formula  symmetry  system  theory  remark  result  experimental value
3R-CuInO<sub>2</sub>(10-10)  -  t<sub>film</sub> = 4.8 Å  PBEsol  -  mean distance to the nearest neighbour 1.871 Å; distance between the film's outermost nuclei 4.413 Å; shortest distance between two atoms 1.708 Å  -
La<sub>2</sub>ScAlO<sub>6</sub>  R-3  -  PBEsol  doubtful  mean electron mass 2.34 electron masses  -
RuNiGe<sub>2</sub>(010)  Pmc2<sub>1</sub>  t<sub>film</sub> = 12.3 Å  PBEsol  -  work function 4.42 eV  -
In2PBr  Pmn21  -  PBE+D3(BJ)  -  volume 29.2 Å³ per atom  -
In<sub>5</sub>P<sub>3</sub>As<sub>2</sub>(11-20)  R3m  t<sub>film</sub> = 8.6 Å  r2SCAN  -  electron affinity 4.00 eV  -
Ge<sub>4</sub>SiC  P3m1  Si<sub>C</sub><sup>0</sup> center, 24-atom host supercell, chemical potentials taken from the elemental phases  MACE-MPA-0 (machine-learned potential)  -  defect formation energy -1.54 eV  -
Sc3In2N5  C2/m  Pb substituting for Sc (site 1 of 2), 1 in 9  mBJ  -  calculated widest gap near the Fermi level 1.216 eV; calculated gap between filled and empty levels 0.000 eV  -
TiSe(100)  Pnma  t<sub>film</sub> = 12.8 Å  PBEsol  -  mean distance to the nearest neighbour 2.533 Å; distance between the film's outermost nuclei 12.45 Å; shortest distance between two atoms 2.496 Å  -
LiBiBa<sub>6</sub>N<sub>2</sub>  P-6m2  -  SevenNet-0 (machine-learned potential)  -  volume 38.0 Å³ per atom  -
hawleyite (CdS)  -  (110) facet, t<sub>film</sub> = 6.2 Å  PBE  doubtful: it includes the strain energy of another functional's geometry  surface energy 0.38 J/m²  -
InGaO<sub>3</sub>  R-3  -  HSE06@PBE  -  calculated smallest direct gap 3.171 eV  InGaO3 (β-Ga2O3 type, C2/m): band gap = 3.3 eV (approximate)
TaMoS<sub>2</sub>Se<sub>2</sub>  P3m1  -  PBE+D3(BJ)  -  lattice constant a 3.290 Å; lattice constant c 12.36 Å  -
In<sub>3</sub>Se<sub>2</sub>S  Cm  -  PET-OMAD-S+D3(BJ) (machine-learned potential)  -  bulk modulus 35 GPa  -
La<sub>2</sub>MnGa<sub>6</sub>  Fm-3m  -  PW91  -  density of states within about 0.2 eV of the Fermi level 0.338 states/eV per atom; spin polarisation near the Fermi level 1.61 %; largest spin moment on one atom 3.146 μB  -
TiO<sub>2</sub>  I4/m  Hf<sub>Ti</sub> center, on 1 of 12 sublattice sites  r2SCAN  -  substitution energy -0.90 eV  -
costibite (CoSbS)  -  (100) facet, t<sub>film</sub> = 5.4 Å  PBE  -  density of states within about 0.2 eV of the Fermi level 0.603 states/eV per atom; spin polarisation near the Fermi level -21.83 %; largest spin moment on one atom 0.757 μB  -